Simulation summary

r2SCAN meta-GGA gives nickel substituted on the Cu sublattice at the symmetric (112)[1-10] tilt grain boundary in θ-CuAl2 (solute coverage 1.21 atoms/nm²) (remark: not checked against measurements; may include another fault beside the boundary; a lower structure may exist) a minimum E_seg with respect to an equivalent bulk CuAl2 site (negative if bound) of -0.29 eV.